Simulation summary

1. Mg$_3$STe$_2$ (I$\bar{4}$m2): PBEsol (remark: doubtful) hole mass (harmonic mean over directions) 0.458 m_e
2. BPSe$_4$ (I$\bar{4}$): PBEsol hole mass (harmonic mean over directions) 0.372 m_e, shear modulus (Hill average) 20.20 GPa, Young's modulus (Hill average) 49.47 GPa, elastic constant C11 58.30 GPa, elastic constant C12 -0.40 GPa
3. cubic antiperovskite K$_3$AuO: PBEsol (remark: doubtful) hole mass (harmonic mean over directions) 1.971 m_e
4. zinc-blende InP (F-43m), +1.2% uniaxial strain along [111]: mBJ hole mass (harmonic mean over directions) 0.246 m_e; vs experiment: unstrained InP (F-43m): hole mass = 0.64 m_e
5. PbTa$_2$O$_6$ (P$\bar{3}$1m): PBEsol hole mass (harmonic mean over directions) 0.645 m_e, shear modulus (Hill average) 45.27 GPa, Young's modulus (Hill average) 118.6 GPa, elastic constant C11 241.7 GPa, elastic constant C12 126.3 GPa, elastic constant C13 59.43 GPa
6. GaBP$_2$ (P3m1), +1.2% (0001) biaxial strain: SCAN hole mass (harmonic mean over directions) 0.317 m_e, energy relative to the unstrained cell 3.575 meV/atom, mean in-plane stress, positive in tension 3.027 GPa
7. hexagonal Li$_3$P, +2% (11$\bar{2}$0) biaxial strain: PBEsol hole mass (harmonic mean over directions) 0.576 m_e, shear modulus (Hill average) 32.58 GPa, Young's modulus (Hill average) 75.18 GPa, energy relative to the unstrained cell 3.165 meV/atom, mean in-plane stress, positive in tension 1.877 GPa
8. NaNGeO (R3m): MS2 hole mass (harmonic mean over directions) 1.378 m_e
9. rutile MgF$_2$ (P4$_2$/mnm), +2% uniaxial deformation along [001], cell otherwise fixed: PBEsol hole mass (harmonic mean over directions) 3.008 m_e, energy relative to the unstrained cell 1.957 meV/atom, uniaxial stress, positive in tension 3.721 GPa
10. B3 BeSe: PBE+D3 hole mass (harmonic mean over directions) 0.345 m_e
11. 2H-SiC, applied [0001]–[11$\bar{2}$0] shear of +2.25%: r²SCAN+rVV10 hole mass (harmonic mean over directions) 0.665 m_e, energy relative to the unstrained cell 2.684 meV/atom, shear stress 3.713 GPa; vs experiment: SiC (6H, P63mc): hole mass = 1 m_e (p-type, Hall measurements)
12. SrAgTeF (P4/nmm): PBEsol hole mass (harmonic mean over directions) 0.415 m_e, shear modulus (Hill average) 23.28 GPa, Young's modulus (Hill average) 60.99 GPa, elastic constant C11 97.85 GPa, elastic constant C12 33.06 GPa
13. GaB$_2$N$_2$P (P3m1), cell parameters taken from AlB$_2$N$_2$P: r²SCAN hole mass (harmonic mean over directions) 0.356 m_e
14. rock-salt PbSe (Fm$\bar{3}$m), uniaxial strain ε = +1.5% along [001]: PBEsol (remark: doubtful: the gap is so narrow that the bands may be inverted) hole mass (harmonic mean over directions) 0.092 m_e; vs experiment: unstrained PbSe (Fm-3m): hole mass = 0.34 m_e (300 K)
15. HfSiC$_2$ (R3m): LDA (remark: doubtful) hole mass (harmonic mean over directions) 1.204 m_e
16. zinc-blende AlAs (F-43m), -3% uniaxial strain along [111], other dimensions held: PBE hole mass (harmonic mean over directions) 0.240 m_e, energy relative to the unstrained cell 9.345 meV/atom, uniaxial stress, positive in tension -4.250 GPa
17. ordered InP$_{0.75}$As$_{0.25}$ (I$\bar{4}$2m): LDA hole mass (harmonic mean over directions) 0.073 m_e, shear modulus (Hill average) 32.97 GPa, Young's modulus (Hill average) 85.32 GPa, elastic constant C11 97.47 GPa, elastic constant C12 54.72 GPa
18. ScInGaN3 (P3m1): LAK hole mass (harmonic mean over directions) 0.688 m_e
19. GaAlBP3 (P3m1): PBE hole mass (harmonic mean over directions) 0.280 m_e
20. chalcopyrite-type LiPN$_2$, uniaxial strain ε = +1% along [100]: r²SCAN (remark: doubtful) hole mass (harmonic mean over directions) 1.182 m_e
21. Ga$_2$AlN$_3$ (P3m1), +2% (0001) biaxial strain: r²SCAN hole mass (harmonic mean over directions) 0.457 m_e, energy relative to the unstrained cell 12.52 meV/atom, mean in-plane stress, positive in tension 8.984 GPa
22. beta-cristobalite SiO2 (I-42d): mBJ (remark: doubtful) hole mass (harmonic mean over directions) 3.849 m_e
23. cubic perovskite CsHgF$_3$, at 5 GPa: PBEsol (remark: doubtful) hole mass (harmonic mean over directions) 0.777 m_e
24. Al$_3$PN$_2$ (Cmc2$_1$): PBEsol (remark: doubtful) hole mass (harmonic mean over directions) 0.952 m_e